r²SCAN + one-dimensional multiphonon theory with HSE06 coupling gives N on the Ga site in hexagonal GaN (net spin 0 μB at charge +2 and 1 μB at charge +1, in a metastable form at charge +1) (remark: depends on where the coupling is taken; such values missed their lab check badly, and real capture can be far faster) a hole trapping cross-section at 300 K, direct multiphonon mechanism, trap charge +1 before capture of 3.3e-16 cm².
DLPNO-CCSD(T)/CBS//B3LYP-D4 plus ωB97M-V/SMD solvation with no outer waters predicts that the aqueous equilibrium [MoO2(OH)2(H2O)] + C2H5NO2 ⇌ [MoO2(C2H4NO2)(OH)(H2O)] + H2O (ligand, in any protonation state: glycinate) (remark: not checked against measurements, and ωB97M-V/SMD's mean absolute error on binding constants is 8.1 log units) has a log K at 25 °C of 5.2.
ωB97M(2)//PBE0-D3(BJ) gives the gas-phase reaction IrCp(CO)(NCMe) → IrCp(NCMe) + CO (NCMe: acetonitrile) (remark: not checked against measurements) a ΔH$_{diss}$(298 K) of the bond of 281.2 kJ/mol.
ωB97M-V//ωB97X-D3(BJ) gives the gas-phase dissociative electron attachment e⁻ + GeF2Cl → GeFCl⁻ + F (remark: not checked against measurements) a thermochemical reaction threshold ΔE(0 K) of 1.88 eV.
PBE0-D3(BJ)//ωB97X-D3(BJ) predicts that the gas-phase ion-pair formation e⁻ + Nb(NtBu)F2 → Nb(NtBu)F⁺ + F⁻ + e⁻ (remark: not checked against measurements) has a thermochemical reaction threshold ΔE(0 K) of 9.88 eV.
rev-vdW-DF2//r²SCAN+rVV10 gives the reaction [C6H5S]* + HfCp(NMe2)3 → NMe2* + [C6H5S]Hf(C5H5)(NMe2)2 (HfCp(NMe2)3 = (cyclopentadienyl)tris(dimethylamido)hafnium) at a full inhibitor layer of benzenethiol (bound by PhSH + OH* → C6H5S* + H2O; 4.2 per nm²) on a-HfO$_{2}$ slab with 6.7 surface OH per nm² (1.19 nm² cell) (remark: not checked against measurements; a higher saddle may lie on the way; from a constrained structure, not a true saddle; one patch of a glass that a learned potential made) an E$_{TS}$ − E(separated reactants) of 2.88 eV and an energy barrier with respect to the adsorbed state of 3.62 eV.
DD-PBE0 on HSE06 geometries predicts that Au at an interstitial site in c-Si (charge 0, spin 1/2, about Td symmetry, nucleus: Si with 4 Si at 2.34 to 2.44 Å and 1 Au at 2.49 Å, 2.49 Å from the atom with the most spin, mean of 4 alike) (remark: this charge is never the stable one; probably depends on the cell's size; the isotropic part lacks core polarization) has a ²⁹Si Fermi contact term of -48.1 MHz and a ²⁹Si anisotropic HFCC A$_{aniso}$ (A∥ = A$_{iso}$ + 2A_aniso) of 0.54 MHz.
r2SCAN meta-GGA gives vacancy-assisted Cu migration in molybdenum nitride MoN (Pnma, #62) (on Mo's site, paired with a vacancy of Mo, axes b < c < a) (remark: a structure wasn't relaxed in its final electronic state) a net Bader charge of the Cu atom in the transition state of 0.68 e, a μ(Cu) at the transition state of 0.02 μB, a defect relaxation volume in the saddle-point configuration of -2.9 Å^3, a minimum Cu-N distance at the transition state of 2.01 Å and a minimum Cu-Mo distance at the transition state of 2.55 Å.
ωB97M-V//ωB97X-D3(BJ) gives gaseous CuCp (name: (cyclopentadienyl)copper) (remark: a structure keeps a stray imaginary mode) a Cu 4s character of the added electron's orbital in the geometry-optimised anion of 86 %, a proportion of the added electron's orbital lying outside the occupied shells of the free atoms at the optimized anion geometry of 8 % and a r$_{rms}$ (added-electron orbital, anion at its optimized geometry) of 2.3 Å.
r²SCAN+rVV10 predicts that Ti-doped orthorhombic Pbcn HfO$_{2}$ with 37.5% of cation sites doped (stress-free, one quasi-random Hf20Ti12O64 cell) has a mean net Bader charge of Ti of 2.37 e, a mean net Bader charge of Hf of 2.73 e and a mean net Bader charge of O of -1.30 e.
PBE0-D3(BJ) predicts that gaseous [InH2Br]2 has a d(In-H), centre to ligand of 1.702 Å, a d$_{min}$(In-Br), central atom to ligand of 2.698 Å, a longest indium-bromine distance from centre to ligand of 2.701 Å, a q(In) of the central atom, IAO of 0.59 e, an atoms-in-molecules (AIM) charge of the central In atom of 1.22 e and a M···M distance (M = central atom) of 3.806 Å.
harmonic transition-state theory on RPBE//rev-vdW-DF2 gives the loss of one H atom from adsorbed CH$_{3}$CH$_{2}$CH$_{3}$ to the Rh(211) surface, leaving CH$_{3}$CH$_{2}$CH$_{2}$* and H* a common logarithm of the rate constant of the back reaction in s⁻¹ per site, at 300 °C and unit coverages of 7.4 and a log10 of the fraction of gas-phase collisions with the surface that lead to reaction at 300 °C of -9.2.
r²SCAN+rVV10 predicts that a 5-atom cobalt cluster supported on bare β-Si$_{3}$N$_{4}$(0001) (lowest heaped or upright form) (remark: an atom lies within the surface; the surface is metastable, as it has a lower form) has a shortest Co-Co bond length in the cluster of 2.37 Å, a minimum distance to surface N atoms of 1.93 Å, a Q$_{Bader}$ of the cluster of 2.34 e, a net spin magnetization of the cluster by Hirshfeld partitioning of 6.5 μB and an adhesion energy from a single-point free-cluster reference at the supported geometry (positive if bound) of 14.20 eV.
PBEsol ΔSCF on r²SCAN+rVV10 geometries predicts that a C atom (bonded to 2 H and 2 C; one of 2 alike) of intact adsorbed BuOH on O(2×1)/Mo(110) with threefold-hollow adsorption at θ_O = 0.5 (coverage 0.89 per nm²) (remark: its lab check passed, but had no case like this; the hole is probably overscreened in this small cell) has a C 1s core-level binding energy relative to E$_{F}$ (calibrated against one experimental peak) of 285.12 eV.
DFT-LDA predicts that a 6-layer stack of InSe in AbbA BccB AbbA BccB AbbA BccB stacking (sites lettered from the bottom, anions in capitals) (remark: not checked against measurements; the LDA lacks long-range dispersion) has a per-interface interlayer cohesive energy of 10.18 meV Å⁻².
r²SCAN with HSE06 band edges + a polaron self-interaction correction predicts that a substitutional Mg impurity at the Al site in alpha-Al$_{2}$O$_{3}$ (remark: such peaks were too low in GaN; this method missed its lab check on levels) has a PL peak position for radiative electron capture by the 0 charge state of 5.12 eV.
r²SCAN with semicore states predicts that a Zn atom (bonded to 4 O at 1.92 to 2.01 Å) in low-density a-InGaZnO$_{4}$ model with ρ = 4.75 g·cm⁻³ (defect-free, quenched sample 6) (remark: such values missed their lab check; a learned potential made the glass) has a C_Q (e²qQ/h) of ⁶⁷Zn of 25.2 MHz.
scalar-relativistic r²SCAN gives an isolated neutral O–Pb atom pair (lowest electronic state found, head-on collision, by centre-of-mass energy) (remark: not checked against measurements; lacks spin-orbit coupling, which matters here) a distance of closest approach r$_{0}$ at E = 1 eV of 1.494 Å, a distance of closest approach r$_{0}$ at E = 3 eV of 1.451 Å, a distance of closest approach r$_{0}$ at E = 10 eV of 1.346 Å, a distance of closest approach r$_{0}$ at E = 30 eV of 1.187 Å and a distance of closest approach r$_{0}$ at E = 100 eV of 0.950 Å.
HSE06-D3(BJ)//r²SCAN+rVV10 with a ωB97M-V cluster correction gives the reaction H* + H* → H2(g) (recombinative desorption) at two neighbouring atoms of a step's edge (Si-H and Ge-H) on H/Si(001)-(2×1) with unrebonded SB-type steps (4.73 nm² cell) (remark: not checked against measurements; a state with two lone dangling bonds may have a lower, spin-polarized form) a pre-desorption reaction energy (to adsorbed products) of 2.29 eV.
r2SCAN meta-GGA gives an O atom (bonded to 3 In and 1 Zn at 2.07 to 2.35 Å) in amorphous InGaZnO_x (In/Ga/Zn molar ratio 2/1/1) (defect-free, quenched sample 5) (remark: such values missed their lab check; a learned potential made the glass) a ¹⁷O quadrupole coupling C_Q (eQV_zz/h) of -2.80 MHz and an asymmetry parameter η of the electric field gradient tensor of 0.34.
ωB97M-V//ωB97X-D3(BJ) gives gaseous RhH(SiH3)Cl3 (remark: a ground state's spin is unsure; a species has a lower, rearranged form) a GS spin multiplicity of 1.
r²SCAN+rVV10 predicts that single W atom on freestanding pristine graphene (at the transition state for passing through) has an out-of-plane distance from the centre plane of the sheet of 0.49 Å, a QTAIM charge of W of 1.68 e, an atomic moment of tungsten by Hirshfeld analysis of 0.75 μB, a total magnetization of 0 μB, a shortest W–C distance d$_{min}$ of 1.92 Å and a structural deformation energy of the sheet of 13.49 eV.
ωB97M-V//ωB97X-D3(BJ) predicts that the gas-phase dissociation SeMe(CF3) → SeMe + CF3 (remark: not checked against measurements) has a bond dissociation energy D_0 of 2.78 eV.
LAK on r²SCAN geometries predicts that an In atom (neighbours O at 2.08, 2.10, 2.27 and 2.46 Å; H at 2.19 Å; nearest metal Ga at 2.67 Å; 1.89 Å from the defect) at an O vacancy holding one H (charge 0; as H on metal; the missing O was bonded to 1 In and 2 Ga; nearest metals In at 1.9 Å, Ga at 2.0 Å, Ga at 2.3 Å, Ga at 3.2 Å and Ga at 3.6 Å) in a-In-Ga-O (cation ratio In:Ga = 1:5) (remark: not checked against measurements; a learned potential made the glass; the isotropic part lacks core polarization; this form is never the stable one in HSE06) has an isotropic part of the ¹¹⁵In hyperfine tensor of 2385 MHz, a ¹¹⁵In HFCC (smallest-magnitude principal component) of 2305 MHz, a ¹¹⁵In hyperfine interaction along the principal axis of second-strongest coupling of 2307 MHz and a ¹¹⁵In hyperfine interaction along the principal axis of strongest coupling of 2544 MHz.